Calculated properties

[DFT (r2SCAN)] CoCu [#166]: density = 9.06 g/cm³, energy above competing phases = 119 meV/atom, cohesive energy = 4.19 eV/atom, states at Fermi level = 0.51 per eV per atom
[DFT (r2SCAN)] Mg5Ni9P7 [P-6]: bulk modulus = 145 GPa
[r2SCAN+rVV10] In4Sb2Se9 [P21/m]: net magnetic moment = 0.00 μB/atom
[DFT (r2SCAN)] Y3Fe4Al2 [#2]: formation energy = -0.17 eV/atom
[r2SCAN+rVV10] Ag2PbHgSe2S2 (100) surface [#5]: surface energy = 0.36 J/m2
[DFT (r2SCAN)] TaMnPt6 [P4/mmm]: density = 19.03 g/cm³, energy above competing phases = 12 meV/atom, cohesive energy = 6.34 eV/atom, states at Fermi level = 0.46 per eV per atom
[DFT (r2SCAN)] Li4CrTiO6 [C2], (10-1) surface: adsorption energy of whole CH4 in r2SCAN = -0.09 eV
[r2SCAN+rVV10] Cu3SiSe4 [#121]: volume = 20.2 Å³/atom
[DFT (r2SCAN)] CaNbO3 [Pnma]: shear modulus = 83 GPa, Young's modulus = 215 GPa
[r2SCAN+rVV10] Zn8TeSe7 (331) surface [#216]: surface energy = 0.66 J/m2
[hybrid DFT (HSE06)] RbPt2S3 [#166]: theoretical least direct gap = 2.17 eV
[r2SCAN+rVV10] MgGeBr4 [#166]: net magnetic moment = 0.00 μB/atom
[DFT-PBEsol] LaNi3Cu2 (11-21) surface [#191], no spin: work function = 3.98 eV
[DFT (r2SCAN)] Rh2AuSn4 [C2/m], (001) surface: surface energy = 0.90 J/m2
[r2SCAN+U] Ni2SnO4 [Fd-3m]: bulk modulus = 185 GPa
[DFT (r2SCAN)] YTi2N3 [Immm]: shear modulus = 139 GPa, Young's modulus = 347 GPa
[hybrid DFT (HSE06)] Sb2SiO5 [#36]: volume = 13.9 Å³/atom
[DFT (r2SCAN)] Sc2Pt (112) surface [#62]: surface energy = 1.44 J/m2
[RPBE] YHgCd2 (110) surface [#63]: adsorption energy of H by RPBE = 0.02 eV
[GIPAW in r2SCAN-L, on the structure from r2SCAN] Bi2(SeO3)2(SeO4) [#15], element: Se: largest span of ⁷⁷Se's shielding = 302 ppm
[DFT (r2SCAN)] BaCu2SnS4 [I222]: formation energy = -0.94 eV/atom
[DFT (r2SCAN)] YCuSe2 [#14]: shear modulus = 36 GPa, Young's modulus = 93 GPa
[DFT (r2SCAN)] CaAg2Cd9 [#141]: formation energy = -0.14 eV/atom
[DFT (r2SCAN)] B20 CrSi, no spin: density = 5.62 g/cm³, cohesive energy = 4.20 eV/atom, states at Fermi level = 0.955 per eV per atom; vs experiment: CrSi (cubic, P213): density 5.43 g/cm³ (theoretical density)